VTiCN (P4/mmm); r2SCAN meta-GGA; largest atom-resolved magnetic moment 0.76 Bohr magnetons; spontaneous magnetization 0.00 T; magnitude of the spin polarisation P at the Fermi energy 0.0 %; energy by which FM order is favored over the best competing order -45 meV per magnetic atom
Na3CoO3 (P-1); r2SCAN meta-GGA; largest atom-resolved magnetic moment 2.67 Bohr magnetons; spontaneous magnetization 0.00 T; energy by which FM order is favored over the best competing order -5 meV per magnetic atom
Fe$_7$Na$_2$F$_{18}$ (P1); r2SCAN+U; largest atom-resolved magnetic moment 4.05 Bohr magnetons; spontaneous magnetization 0.21 T; energy by which FM order is favored over the best competing order -7 meV per magnetic atom
MnLiSbO$_4$ (Imma); r2SCAN+U; largest atom-resolved magnetic moment 4.03 Bohr magnetons; spontaneous magnetization 0.00 T; energy by which FM order is favored over the best competing order -19 meV per magnetic atom
UYBa$_2$O$_6$ (Fm$\bar{3}$m); r2SCAN+U; largest atom-resolved magnetic moment 0.89 Bohr magnetons; spontaneous magnetization 0.00 T; energy by which FM order is favored over the best competing order -1 meV per magnetic atom
double perovskite GdSr$_2$SbO$_6$; r2SCAN meta-GGA (remark: the magnetic order is undecided); largest atom-resolved magnetic moment 6.84 Bohr magnetons; spontaneous magnetization 0.00 T; energy by which FM order is favored over the best competing order 0.0 meV per magnetic atom
Ti$_3$Li$_2$O$_6$ (Cmc2$_1$); r2SCAN+U (remark: the magnetic order is undecided); largest atom-resolved magnetic moment 0.64 Bohr magnetons; spontaneous magnetization 0.20 T; energy by which FM order is favored over the best competing order 0.0 meV per magnetic atom
MgNi3O4 (Pm-3m); r2SCAN+U; largest atom-resolved magnetic moment 1.65 Bohr magnetons; spontaneous magnetization 0.00 T; energy by which FM order is favored over the best competing order -119 meV per magnetic atom